Calculated properties

Task: estimate the v2-sregTM result for the point defect $\mathrm{Fe_{Cu}}$ in CuCr$_{2}$Te$_{4}$ (I4$_{1}$/amd) (1 in every 4 substituted).
Answer: largest local spin magnetic moment μ$_{spin}$ 3.196 Bohr magnetons

Q: What does hybrid DFT (HSE06) give for FrRbMnF$_{6}$ (F-43m)?
A: The largest local spin magnetic moment μ$_{spin}$ is 2.663 Bohr magnetons.

Q: What does hybrid DFT (HSE06) give for the (110) facet of K$_{3}$CrH$_{6}$ (Fm-3m) (slab thickness = 5.9 Å)?
A: The largest local spin magnetic moment μ$_{spin}$ is 2.389 Bohr magnetons.

Task: estimate the DFT-LDA result for FeCl$_{3}$ (iron trichloride) (P1).
Answer: largest local spin magnetic moment μ$_{spin}$ 3.731 Bohr magnetons
Measurements on FeCl3 (R-3) find an ordered moment of 4.3 μB (for Fe, 4.2 K).

Task: estimate the r2SCAN+rVV10 result for the (110) facet of Rb$_{2}$RhCo$_{2}$S$_{4}$ (Fmmm) (slab thickness = 7.4 Å).
Answer: largest local spin magnetic moment μ$_{spin}$ 1.756 Bohr magnetons

Task: estimate the hybrid DFT (HSE06) result for the (10-10) facet of CuPtF$_{6}$ (R-3) (slab thickness = 5.8 Å).
Answer: largest local spin magnetic moment μ$_{spin}$ 0.933 Bohr magnetons

Task: estimate the r2SCAN+rVV10 result for CrVMoO$_{7}$ (P-1).
Answer: largest local spin magnetic moment μ$_{spin}$ 2.469 Bohr magnetons

Task: estimate the DFT (PBEsol) result for the point defect $\mathrm{Mo_{Ge}}$ in clinopyroxene magnesium metagermanate (C2/c) (1 in every 8 substituted) (remark: doubtful: two programs disagree under PBEsol).
Answer: largest local spin magnetic moment μ$_{spin}$ 0.922 Bohr magnetons